DD-PBE0 on HSE06 geometries gives a substitutional beryllium dopant in silicon (charge -1, spin 1/2, about C3v symmetry, nucleus: Be with 4 Si at 2.20 to 2.37 Å, part of the defect, 2.37 Å from the atom with the most spin) (remark: probably depends on the cell's size) an isotropic ⁹Be HFCC a_iso of -2.02 MHz, an axial hyperfine constant (A∥ − a_iso)/2 of the ⁹Be nucleus of -1.35 MHz, a ⁹Be quadrupole coupling constant of 0.70 MHz and an atomic spin population (Voronoi partitioning) of 0.096 electrons.
r2SCAN predicts that an O atom (bonded to 1 In and 2 Ga; 3.87 Å from the defect) at interstitial H (charge -1; as a hydroxyl; nearest metals Ga at 2.4 Å, Ga at 2.6 Å, Zn at 2.9 Å, In at 2.9 Å and Zn at 3.0 Å) in amorphous InGaZnO4 (remark: such values missed their lab check; a learned potential made the glass; it may ionize in a larger cell; metals trap two of the electrons, and in HSE06 such forms are almost never as stable as charge +1; includes a lasting rearrangement of the glass) has a ¹⁷O C_Q of 5.29 MHz and an electric-field-gradient (EFG) asymmetry η of 0.25.
r2SCAN+rVV10//rev-vdW-DF2 gives the reaction cyclo[CCCHCHCH]* → CHCHCCCH* on Co/Si-terminated CoSi(100) precovered with 16.2 Si per nm² (1.17 nm² cell) (remark: not checked against measurements; the surface itself rearranges; the layer rearranges into a lower form than its reference; an adsorbed state may be short-lived; the layer is metastable; the slab's lower magnetic state isn't used) an energy of reaction with all species adsorbed separately of 1.27 eV.
r2SCAN gives H migration by the interstitial mechanism in TaC in Fm-3m (at the highest saddle for diffusion in three dimensions, H next to 1 C and 3 Ta) a closest H-C contact of 1.64 angstrom, a closest H-Ta contact of 1.86 angstrom, a d(H–nearest ideal C site) of 1.52 angstrom and a site-to-site distance d for the H jump of 0.86 angstrom.
HSE06 on r2SCAN geometries gives an O atom (bonded to 3 Ga; to 1 In and 2 Ga without the defect; 2.89 Å from the defect) at an O vacancy (charge 0; the missing O was bonded to 1 In and 2 Ga; nearest metals Ga at 1.4 Å, Ga at 2.0 Å, In at 2.1 Å, Ga at 3.4 Å and Ga at 3.4 Å) in amorphous In-Ga mixed oxide with a molar In-to-Ga ratio of 1:2 (remark: such values missed their lab check; a learned potential made the glass) a ¹⁷O C_Q of 6.63 MHz.
r2SCAN+rVV10 gives a Si atom (bonded to 3 H and Cl) of intact adsorbed SiH3Cl on bare RuAl(110) (coverage 1.00 per nm²) (remark: at best metastable, as a reacted form is lower) an interatomic distance between bonded Si and H atoms of 1.48 angstrom, an interatomic distance between bonded Si and Cl atoms of 2.09 angstrom and a height h above the top non-H atom of the adsorbate-free slab of 3.5 angstrom.
HSE06 on r2SCAN geometries predicts that Y-substituted ZnO (P63mc, Zn-site dopant fraction 6.25%, dopant concentration 2.6×10²¹ cm⁻³) (periodic array of neutral dopants, at the undoped r2SCAN lattice, no spin-orbit coupling) (remark: this method missed its lab check) has a calculated ΔE_g on doping (host-like band edges) of -0.216 eV.
r2SCAN+rVV10//rev-vdW-DF2 predicts that AlCl on the Al/Ir-terminated (110) surface of IrAl (remark: the same calculation in rev-vdW-DF2 missed its lab check on binding energies) has a Gibbs adsorption energy within the harmonic approximation at 200 °C and 10 Pa of -2.73 eV, a Gibbs adsorption energy within the harmonic approximation at 300 °C and 10 Pa of -2.49 eV and a Gibbs adsorption energy within the harmonic approximation at 400 °C and 10 Pa of -2.26 eV.
rev-vdW-DF2 predicts that the reaction chain-C6* → CCCCC* + C* on Si-terminated C54-TiSi2(111) (chain-C6: a chain of bare carbon atoms) (remark: this method missed its lab check; the surface itself rearranges) has an energy barrier for the surface reaction from the adsorbed initial state of 1.33 eV.
r2SCAN gives F on O's site in cubic Y2O3 in Ia-3 an unpaired electron count at charge +1 of 0.0 and an unpaired electron count at charge 0 of 1.
CCSD(T)//ωB97X-D3(BJ) predicts that gaseous C2H5Cl (name: chloroethane) (remark: not checked against measurements; not a one-electron transition, so may not be a spectrum's first strong band) has a vertical detachment energy (VDE) of the anion as a loosely bound fragment complex of 3.66 eV.
ωB97M(2)//PBE0-D3(BJ) gives the gas-phase reaction [InCl2(SMe)]2 → 2 InCl2(SMe) (remark: not checked against measurements) a 298 K dissociation enthalpy of 177.6 kJ mol⁻¹.
PBE0-D3(BJ)//ωB97X-D3(BJ) gives the gas-phase dissociation c-Si6H12 → H11Si6 (SMILES [SiH]1[SiH2][SiH2][SiH2][SiH2][SiH2]1) + H (parent molecule: cyclohexasilane) (remark: not checked against measurements) a bond dissociation energy at 0 K of 3.42 eV.
HSE06 gives Ga-substitutional Mg in freestanding ML GaSe (remark: such sites, shapes and spins missed their lab check) an overall spin moment when the charge is +1 of 0.0 μ_B, a d_NN(Mg–Se), q = +1 of 2.46 angstrom, an atomic charge of Mg by Bader partitioning, total charge +1 of 1.60 e, an overall spin moment when the charge is 0 of 1 μ_B, a d_NN(Mg–Se), q = 0 of 2.51 angstrom and an atomic charge of Mg by Bader partitioning, total charge 0 of 1.57 e.
LAK + Landauer transport gives the non-symmetric (-4 7 -1)/(1 -6 13) boundary between C11b MoSi2 crystallites misoriented by 67° (remark: the same calculation in r2SCAN missed its lab check on pure metals' clean boundaries; a form of nearly equal energy has another resistance; sensitive to the cell, as the crystal has few channels) a specific resistance (resistance × area) of 106 fΩ m², a ⟨R⟩ for electrons impinging from the (-4 7 -1) grain of 91.7 %, a ⟨R⟩ for electrons impinging from the (1 -6 13) grain of 92.8 % and a G/A (Landauer) of 0.008668 ×10¹⁵ S/m².
rev-vdW-DF2 gives atomic hydrogen occupying a subsurface interstice of aluminum/rhodium-terminated RhAl(110) (1.3 H atoms/nm², most stable site 2.15 to 4.3 Å deep) (remark: this method missed its lab check on pure metals) a hydrogen absorption energy E_abs referenced to gas-phase 1/2 H2 (negative values are exothermic) of 1.10 eV and an energy with respect to surface-adsorbed H of 1.56 eV.